Computed values

Task: estimate the LAK on r²SCAN geometries result for an O atom (bonded to 2 In and 1 Zn; 2.88 Å from the defect) at interstitial H (charge -1; as H on metal; nearest metals Zn at 1.7 Å, Zn at 1.7 Å, Zn at 2.6 Å, Zn at 2.8 Å and Zn at 3.3 Å) in amorphous form of InGaZnO4 (remark: such values missed their lab check; a learned potential made the glass; usually not the lowest form at this charge; includes a lasting rearrangement of the glass).
Answer: C_Q (e²qQ/h) of ¹⁷O 5.02 MHz